## VTeCl3OF4 in No. 8
r2SCAN+rVV10 results
total magnetic moment per atom: 0.00 Bohr magnetons per atom

## Sn7Al2Pt3Lu10Ce2O42 in No. 164
r2SCAN results
total magnetic moment per atom: 0.00 Bohr magnetons per atom

## NbKTe2 in No. 160
r2SCAN+rVV10 results
total magnetic moment per atom: 0.00 Bohr magnetons per atom

## Mo2C in No. 60
LDA results
total magnetic moment per atom: 0.00 Bohr magnetons per atom

## PbTiO3 in P4122
HSE06 results
total magnetic moment per atom: 0.00 Bohr magnetons per atom

## Ru5Ta3 in No. 55
r2SCAN results
total magnetic moment per atom: 0.00 Bohr magnetons per atom

## Ti2ScNaO6 in No. 15
r2SCAN results
total magnetic moment per atom: 0.00 Bohr magnetons per atom

## GeSi7O16 in P3121
r2SCAN results
total magnetic moment per atom: 0.00 Bohr magnetons per atom

## SbTeSe in No. 12
r2SCAN+D4 results
total magnetic moment per atom: 0.00 Bohr magnetons per atom

## NaKSi2 in No. 142
r2SCAN results
total magnetic moment per atom: 0.00 Bohr magnetons per atom

## Pd3Te2 in No. 63
r2SCAN results
total magnetic moment per atom: 0.00 Bohr magnetons per atom

## Tm3Ag3Sb4 in I-43d
r2SCAN+rVV10 results
remark: 4f moments left out
total magnetic moment per atom: 0.00 Bohr magnetons per atom